Crystal, Symmetry, experiment, Functional, Result
B-phase VO₂, -, -, r²SCAN+U, calculated band gap after filling with lithium 0.59 eV
rhombohedral In₂SnTe(112̄0) surface, No. 160, -, r²SCAN+rVV10, work function φ 4.3 eV
scheelite-type ZrGeO₄, -, -, "the study of doping limits (r²SCAN, against HSE06's band edges)", n-type doping limit below the conduction band minimum 0.94 eV; E_F − E_V at the p-type doping limit 1.20 eV
zinc-blende GaAs, F-43m, "density 5.3169 g/cm³ (single crystal, 298 K), cohesive energy 3.26 eV per atom (bulk 3D crystal)", r²SCAN+rVV10, density 5.34 g cm⁻³; energy above the convex hull of competing phases -441 meV per atom; crystal binding energy relative to isolated atoms 3.49 eV per atom
tetragonal WMo₂O₆, No. 136, -, DFT (r2SCAN), largest atomic magnetic moment 0.84 Bohr magnetons; saturation magnetisation μ_0M_s 0.00 T; magnetic energy difference ΔE = E_other − E_FM (lowest-energy other order) -48 meV per magnetic atom
rhombohedral Y₂Au₂Zn₁₅, No. 166, -, DFT (r2SCAN), calculated electronic band gap 0.0 eV
cubic HoPtSb, No. 216, -, DFT (r2SCAN), cell volume per atom 23 Å^3/atom
hexagonal SrLaAl(112̄3) surface, No. 194, -, DFT (r2SCAN), surface energy per unit area 0.8 J/m2